TiVMo2N4 (11-20) (space group P3m1, No. 156), film 5.6 angstroms in thickness by HSE06 hybrid DFT => E_vac − E_F 3.80 eV